{"formula": "NbW2CrP2", "sg": "P4mm", "case": "(110) surface, 6.8 Å film", "xc": "PBEsol", "remark": "doubtful", "E_vac − E_F [eV]": 4.66}
{"formula": "AuInSb", "sg": "Amm2", "xc": "r2SCAN", "cell volume per atom [A^3/atom]": 25.1}
{"formula": "Y3AlN4", "sg": "R-3m", "case": "(11-20) surface, 6.7 Å film", "xc": "PBE", "CBM depth below vacuum [eV]": 1.80}
{"formula": "NaYAgIn", "case": "(110) surface slab, about 8 Å thick, with Zn for the outermost In", "xc": "PBEsol", "calculated band gap [eV]": 0.00}